With PBEsol (partly with r2SCAN force constants) + T-matrix and Boltzmann transport, we obtain for a Hf_{Ga} center in ZnInGaO4 (IGZO) in R3m (ordered host, 1×10²⁰ defects per cm³ in charge state +1, excluding free-carrier scattering) (remark: the same calculation in r2SCAN missed its lab check on dopants that give free carriers; the defect's scattering is probably a little low; the real, disordered material conducts heat much less well) a mean phonon-defect scattering rate (1.5 THz) of 3.1 ns⁻¹ and a mean phonon-defect scattering rate (3 THz) of 51 ns⁻¹.